Simulation summary

## tetragonal (P42/nmc) HfO2 with La on 12.5% of the cation sites and Ta on 12.5% of the cation sites, stress-free, one quasi-random Hf24La4Ta4O64 cell
HSE06 on r2SCAN+rVV10 geometries results
remark: not checked against measurements; the polar phase is strongly distorted; the tetragonal cell is distorted, and is tetragonal only on average
HOMO energy relative to the polar Pca2_1 phase, anion-aligned: -0.09 eV
CBM relative to the polar Pca21 phase's CBM, anion-aligned: -0.04 eV